DFT results

compound & space group & functional & result \\
\hline
KLi$_2$Cu$_3$As$_2$ & R$\bar{3}$m & r²SCAN & per-atom electron population of the occupied K(3p) states 6.0; centroid of the occupied K 3p PDOS (E$_{VBM}$ = 0) -14.67 eV; per-atom electron population of the occupied Cu(3d) states 9.8; centroid of the occupied Cu 3d PDOS (E$_{VBM}$ = 0) -3.08 eV; per-atom electron population of the occupied As(4s) states 1.7; centroid of the occupied As 4s PDOS (E$_{VBM}$ = 0) -10.81 eV \\
KCe(CO$_3$)$_2$ & C2/c & r2SCAN+U & per-atom electron population of the occupied C(2p) states 1.4; centroid of the occupied C 2p PDOS (E$_{VBM}$ = 0) -7.92 eV; per-atom electron population of the occupied O(2p) states 4.7; centroid of the occupied O 2p PDOS (E$_{VBM}$ = 0) -5.07 eV \\
Ag$_4$Zn$_8$In & Pmm2 & r²SCAN & per-atom electron population of the occupied Ag(4d) states 9.8; occupied Ag 4d band centre relative to E$_F$ -5.45 eV; per-atom electron population of the occupied Zn(3d) states 10; occupied Zn 3d band centre relative to E$_F$ -7.81 eV; per-atom electron population of the occupied In(5s) states 1.3; occupied In 5s band centre relative to E$_F$ -5.90 eV \\
ZrTaNb$_3$ & Cmcm & r²SCAN & per-atom electron population of the occupied Zr(4d) states 3.1; occupied Zr 4d band centre relative to E$_F$ -1.52 eV; per-atom electron population of the occupied Ta(5d) states 3.9; occupied Ta 5d band centre relative to E$_F$ -1.70 eV; per-atom electron population of the occupied Nb(4d) states 4.3; occupied Nb 4d band centre relative to E$_F$ -1.57 eV \\